First-principles data

1. Sc2Mn3Ni (C2/m, No. 12): r2SCAN meta-GGA ΔH_f -0.23 eV/atom
2. CaAu3In2 (P6/mmm, No. 191): r2SCAN meta-GGA ΔH_f -0.41 eV/atom
3. ZrIn5 (P4/mmm, No. 123): r2SCAN meta-GGA ΔH_f -0.09 eV/atom
4. Sc3CrRu4 (P4/mmm, No. 123): r2SCAN meta-GGA ΔH_f -0.39 eV/atom
5. La3YTi4O14 (R-3m, No. 166): r2SCAN meta-GGA ΔH_f -3.59 eV/atom
6. SrPt2Ge2 (I4/mmm, No. 139): r2SCAN meta-GGA ΔH_f -0.82 eV/atom
7. Ba2Eu2BiAsO (I4mm): r2SCAN+rVV10 ΔH_f -1.86 eV/atom
8. Ti3AlO (Pm-3m, No. 221): r2SCAN meta-GGA ΔH_f -1.30 eV/atom
9. Ba2PoF2 (I4/mmm, No. 139): r2SCAN+rVV10 ΔH_f -3.30 eV/atom
10. CsCl-type YTl: r2SCAN meta-GGA ΔH_f -0.46 eV/atom
11. LiGd(CO3)2 (C2/c, No. 15): r2SCAN meta-GGA ΔH_f -2.29 eV/atom
12. TaV2Sn (Ama2, No. 40): r2SCAN meta-GGA ΔH_f -0.09 eV/atom